[r2SCAN] HgInAsS (R3m): bulk modulus = 56 GPa
[LAK] InSiO3 (P-31m), on the lattice of InGeO3: average electron effective mass = 0.29 mₑ
[MEAM (force field)] Mn2Fe3Co2 (Cm) (remark: doubtful: this method may have relaxed the cell to another structure than the given one): bulk modulus = 158 GPa
[rVV10] C7H9N (C2/c), at 6 GPa (remark: without LO-TO splitting): highest optical phonon frequency at Γ = 3139 cm-1